Computed values

compound & system & method & remark & C 1s binding energy (referenced to the vacuum level of the adsorbate-free surface, calibrated to one measured line) [eV] \\
\hline
dehydrated a-SiO$_2$ surface carrying free OH groups (1.4 per nm²) alongside strained, exposed Si atoms & C atom (bonded to H, 2 C and Mo; one of 12 alike) of intact adsorbed Mo(C6H6)2, coverage = 0.69/nm2 & PBEsol ΔSCF on r2SCAN+rVV10 geometries & its lab check passed, but had no case like this; one small patch, and a learned potential made the glass; the surface is metastable, as it has a lower form & 291.19 \\